DFT results

| compound | case | theory | remark | result |
|---|---|---|---|---|
| fcc Ir(111) / L12 Al3Sc(111) junction | layers listed bottom to top, 13:3 commensurate supercell, up to 1.1% strain, close-packed directions misaligned by 16° between successive crystals | r²SCAN + Landauer transport | this method missed its lab check on sharp joins of pure metals; an idealized interface | resistance-area product 1.53 fΩ m²; R̄ (incident from bottom Ir) 80.1 %; R̄ (incident from the upper Al3Sc) 32.5 %; specific Landauer conductance (per unit area) 0.3679 ×10¹⁵ S/m² |
| Σ13 (320)[001] symmetric tilt grain boundary in CsCl-type IrAl | - | r²SCAN + Landauer transport | this method missed its lab check on pure metals' clean boundaries; may not be converged | resistance-area product 7.47 fΩ m²; 1 − T̄ (T̄ = mean electron transmission probability) 69.9 %; specific Landauer conductance (per unit area) 0.09358 ×10¹⁵ S/m² |
| Σ13(510)[001] symmetric tilt GB in fcc Ir | - | PBEsol + Landauer transport | the same calculation in r2SCAN missed its lab check | resistance-area product 0.542 fΩ m²; 1 − T̄ (T̄ = mean electron transmission probability) 52.6 %; specific Landauer conductance (per unit area) 0.9703 ×10¹⁵ S/m² |
| the hcp Ru(0001) / about 10 Å of melt-quenched W2B / hcp Ru(0001) junction | the lowest in energy of 3 small samples, listed from the bottom up, close-packed rows parallel | LAK + Landauer transport | the same calculation in r2SCAN missed its lab check on sharp joins of pure metals; a learned potential made the glass; the film has reacted with the leads | resistance-area product 2.40 fΩ m²; 1 − T̄ (T̄ = mean electron transmission probability) 80.3 %; specific Landauer conductance (per unit area) 0.3341 ×10¹⁵ S/m² |
| the Σ3 (112)[1-10] symmetric tilt grain boundary in rock-salt TiN | - | PBEsol + Landauer transport | the same calculation in r2SCAN missed its lab check on pure metals' clean boundaries | resistance-area product 1.27 fΩ m²; 1 − T̄ (T̄ = mean electron transmission probability) 61.9 %; specific Landauer conductance (per unit area) 0.4884 ×10¹⁵ S/m² |
| the asymmetric 33.6° grain boundary (-2 -13 5)/(-3 -3 2) (Σ33) in CsCl-type RhAl | - | r²SCAN + Landauer transport | this method missed its lab check on pure metals' clean boundaries; a form of nearly equal energy has another resistance | resistance-area product 3.65 fΩ m²; mean electron reflectivity seen from the (-2 -13 5) grain 62.0 %; mean electron reflectivity seen from the (-3 -3 2) grain 60.5 %; specific Landauer conductance (per unit area) 0.1677 ×10¹⁵ S/m² |
| the fcc Cu(111) / B32 LiAl(110) junction | listed from the bottom up, matched at 10:2 surface cells, strained by up to 1.2%, each crystal's close-packed rows turned from the last one's by 6° | PBEsol + Landauer transport | the same calculation in r2SCAN missed its lab check on sharp joins of pure metals; an idealized interface | resistance-area product 7.15 fΩ m²; R̄ (incident from bottom Cu) 90.6 %; R̄ (incident from the upper LiAl) 59.0 %; specific Landauer conductance (per unit area) 0.1046 ×10¹⁵ S/m² |
| 22° asymmetrical (-1 0 -5)//(1 0 2) grain boundary in TiSi2 (C54) | with a the shortest axis and c the longest | LAK + Landauer transport | the same calculation in r2SCAN missed its lab check on pure metals' clean boundaries | resistance-area product 1.85 fΩ m²; mean electron reflectivity seen from the (-1 0 -5) grain 50.6 %; mean electron reflectivity seen from the (1 0 2) grain 53.7 %; specific Landauer conductance (per unit area) 0.2819 ×10¹⁵ S/m² |
| (40-41)[1-210] symmetric tilt grain boundary of hcp Ru | - | r²SCAN + Landauer transport | this method missed its lab check; may not be converged | resistance-area product 0.611 fΩ m²; 1 − T̄ (T̄ = mean electron transmission probability) 46.9 %; specific Landauer conductance (per unit area) 0.7674 ×10¹⁵ S/m² |
| junction of two B20-phase CoSi(001) electrodes separated by a layer of O with an areal density of 7.8 atoms nm⁻² | bottom-up layer sequence, 0° between close-packed rows | LDA + Landauer transport | the same calculation in r2SCAN missed its lab check on sharp joins of pure metals; an idealized interface; sensitive to the cell, as the crystal has few channels; its magnetic state is unsure; a lower structure may exist | resistance-area product 29.9 fΩ m²; 1 − T̄ (T̄ = mean electron transmission probability) 70.0 %; specific Landauer conductance (per unit area) 0.02341 ×10¹⁵ S/m² |
| asymmetric 64° GB with boundary planes (7 -5 10) and (3 -1 22) in MoSi2 with the C11b structure | - | PBEsol + Landauer transport | the same calculation in r2SCAN missed its lab check on pure metals' clean boundaries; sensitive to the cell, as the crystal has few channels | resistance-area product 18.5 fΩ m²; mean electron reflectivity seen from the (7 -5 10) grain 72.1 %; mean electron reflectivity seen from the (3 -1 22) grain 74.0 %; specific Landauer conductance (per unit area) 0.03943 ×10¹⁵ S/m² |
| fcc Cu(111) / bcc Mo(110) junction | layer sequence from the bottom, lattice-matched with 10:8 surface cells, maximum strain of 0.9%, close-packed rows rotated 6° from the crystal below, about 50% of atoms randomly exchanged between the two boundary planes, most stable of 3 small samples | LAK + Landauer transport | the same calculation in r2SCAN missed its lab check on sharp joins of pure metals; the mixing is imposed, and needn't be stable | resistance-area product 1.24 fΩ m²; 1 − T̄ (T̄ = mean electron transmission probability) 57.9 %; specific Landauer conductance (per unit area) 0.4680 ×10¹⁵ S/m² |
| the Σ39 (752)[-111] symmetric tilt grain boundary in bcc Nb | - | LAK + Landauer transport | the same calculation in r2SCAN missed its lab check | resistance-area product 0.609 fΩ m²; 1 − T̄ (T̄ = mean electron transmission probability) 53.0 %; specific Landauer conductance (per unit area) 0.8696 ×10¹⁵ S/m² |
| stacking fault on (1 1 0) with displacement vector 1/4[1 -1 1] in C11b WSi2 | - | r²SCAN + Landauer transport | this method missed its lab check on pure metals' clean boundaries; sensitive to the cell, as the crystal has few channels | resistance-area product 27.5 fΩ m²; 1 − T̄ (T̄ = mean electron transmission probability) 78.4 %; specific Landauer conductance (per unit area) 0.02846 ×10¹⁵ S/m² |
| C40 VSi2(0001) / 7 atomic planes of Ta-terminated rock-salt TaN(111) / C40 VSi2(0001) junction | stack listed bottom to top, 3:7:3 surface unit cells, maximum strain 3.1%, twist between close-packed rows of successive crystals 18° then 18° | r²SCAN + Landauer transport | this method missed its lab check on sharp joins of pure metals; an idealized interface | resistance-area product 5.67 fΩ m²; 1 − T̄ (T̄ = mean electron transmission probability) 68.0 %; specific Landauer conductance (per unit area) 0.1198 ×10¹⁵ S/m² |
| hcp Ru(0001) / 4 atomic planes of fcc Al(111) / hcp Ru(0001) junction | bottom-up layer order, up to 2.8% applied strain, close-packed rows parallel | PBEsol + Landauer transport | the same calculation in r2SCAN missed its lab check on sharp joins of pure metals; an idealized interface | resistance-area product 1.59 fΩ m²; 1 − T̄ (T̄ = mean electron transmission probability) 72.6 %; specific Landauer conductance (per unit area) 0.4553 ×10¹⁵ S/m² |